Calculations on Cu2ScAlSe4 [I-42m] with DFT (r2SCAN) yield a mass density of 4.674 g/cc, a mean NN distance of 2.429 Å, a lattice constant a of 5.763 Å, a length of lattice vector c of 11.02 Å and an average nearest-neighbor distance at the 4-coordinate Sc site of 2.590 Å.
Calculations on trigonal GaAlAs<sub>2</sub> [P3m1] with DFT (PBEsol) (remark: without LO-TO splitting) yield an ω<sub>max</sub>(Γ) of 375 cm^-1.
With hybrid DFT (HSE06), we obtain for trigonal BaInVF<sub>6</sub> [P3m1] (120° spiral magnetic order) a total magnetic moment per atom of 0.00 μB per atom.
With DFT (LDA), we obtain for orthorhombic CaCu<sub>2</sub>O<sub>3</sub> [Pmmn] (+1% biaxial strain parallel to (001)) a theoretical bandgap of 0.00 eV.